Computed values

Within AM05, a neutral missing titanium atom in zinc titanium fluoride (ZnTiF₆) (space group P3̄1c, trigonal) (48-atom cell, from the pure elements) (remark: doubtful: it includes the strain energy of another functional's geometry) is found to have a formation energy of 20.75 eV.

Within LDA, a neutral missing zinc atom (site 2 of 6) in S₄SeTeZn₆ (space group Cm, monoclinic) (36-atom cell, from the pure elements) (remark: doubtful: it includes the strain energy of another functional's geometry) is found to have a formation energy of 2.64 eV.

Within r2SCAN, a neutral selenium-on-germanium antisite defect (site 5 of 5) in Ge₅Se₃SnTe₃ (space group Cm, monoclinic) (36-atom cell, from the pure elements) (remark: doubtful) is found to have a formation energy of 0.92 eV.

Within HSE06, the neutral indium self-interstitial in zirconium indium sulfide (Zr₂InS₄) (space group P2/m, monoclinic) (28-atom cell, from the pure elements) (remark: doubtful: it includes the strain energy of another functional's geometry) is found to have a formation energy of 0.32 eV.

Within HSE06, a neutral V vacancy (5-fold site) in TaNbV2O10 (space group P1) (28-atom cell, from the pure elements) (remark: doubtful) is found to have a formation energy of 12.00 eV.

Within r2SCAN, a neutral Hf vacancy in LaHfRh2 (space group P4/mmm) (32-atom cell, from the pure elements) is found to have a formation energy of 3.66 eV.

Within PET-OMat-S (machine-learned potential), the neutral phosphorus self-interstitial in barium yttrium platinum phosphide (BaYPt₂P₂) (space group P3̄m1, trigonal) (24-atom cell, from the pure elements) is found to have a formation energy of 1.30 eV.

A neutral missing zirconium atom in zirconium aluminum arsenide (Zr₄AlAs) (space group P4/mcc, tetragonal) (24-atom cell, from the pure elements) was studied in LDA (remark: doubtful: it includes the strain energy of another functional's geometry), where its formation energy equals 3.86 eV.